When Y5Si4 (phase not stated) is measured, the density is 4.51 g/cm³ (X-ray). r²SCAN gives Y5Si4 in Pnma a density of 4.35 g cm⁻³, a cohesive energy of the solid of 5.20 eV/atom and a density of states at the Fermi energy of 0.384 per eV per atom.
r²SCAN gives K<sub>2</sub>N<sub>2</sub>O<sub>5</sub> in P1, triclinic a density of 2.07 g cm⁻³, an energy above the convex hull of competing phases of 18 meV/atom and a cohesive energy of the solid of 3.82 eV/atom.
In experiments on Mg2As2O7 (C2/m), the density is 4.004 g/cm³ (thortveitite type, X-ray density). r²SCAN+rVV10 predicts that thortveitite-type Mg2As2O7 in C2/m has a density of 4.01 g cm⁻³, an energy above the convex hull of competing phases of 8 meV/atom and a cohesive energy of the solid of 4.79 eV/atom.
r²SCAN predicts that Co<sub>3</sub>Ga<sub>4</sub>Zn in Pmmm, orthorhombic has a density of 8.64 g cm⁻³, an energy above the convex hull of competing phases of 114 meV/atom, a cohesive energy of the solid of 3.44 eV/atom and a density of states at the Fermi energy of 0.21 per eV per atom.
r²SCAN+rVV10 predicts that Pb23Sn8NbTe32 in Cm has a density of 7.68 g cm⁻³, an energy above the convex hull of competing phases of 31 meV/atom, a cohesive energy of the solid of 3.32 eV/atom and a density of states at the Fermi energy of 0.00 per eV per atom.
r²SCAN gives CuPd<sub>6</sub>Pt<sub>3</sub> in P2<sub>1</sub>/m, monoclinic a density of 14.55 g cm⁻³, an energy above the convex hull of competing phases of 21 meV/atom, a cohesive energy of the solid of 4.60 eV/atom and a density of states at the Fermi energy of 1.40 per eV per atom.
r²SCAN+rVV10 gives Te<sub>5</sub>Tl<sub>2</sub> in C2/m, monoclinic a density of 7.10 g cm⁻³, an energy above the convex hull of competing phases of 14 meV/atom and a cohesive energy of the solid of 2.61 eV/atom.
r²SCAN+U predicts that O<sub>15</sub>SrV<sub>10</sub> in Cmce, orthorhombic has a density of 5.00 g cm⁻³ and an energy above the convex hull of competing phases of -19 meV/atom.
r²SCAN gives Ag<sub>4</sub>Al<sub>2</sub>Ca in I4/mmm, tetragonal a density of 6.72 g cm⁻³, an energy above the convex hull of competing phases of 14 meV/atom and a density of states at the Fermi energy of 0.29 per eV per atom.
r²SCAN predicts that BeCd<sub>4</sub>S<sub>5</sub> in I-4, tetragonal has a density of 4.54 g cm⁻³, an energy above the convex hull of competing phases of 25 meV/atom and a cohesive energy of the solid of 3.15 eV/atom.
r²SCAN gives La<sub>4</sub>NZn<sub>2</sub> in C2/m, monoclinic a density of 6.36 g cm⁻³, an energy above the convex hull of competing phases of 52 meV/atom, a cohesive energy of the solid of 3.96 eV/atom and a density of states at the Fermi energy of 0.76 per eV per atom.
Experimentally, AsRuS (P21/c) has a density of 7.08 g/cm³ (arsenopyrite type, 298 K, X-ray density). r²SCAN predicts that ruarsite (AsRuS) in P2<sub>1</sub>/c, monoclinic has a density of 7.09 g cm⁻³, an energy above the convex hull of competing phases of -22 meV/atom and a cohesive energy of the solid of 4.63 eV/atom.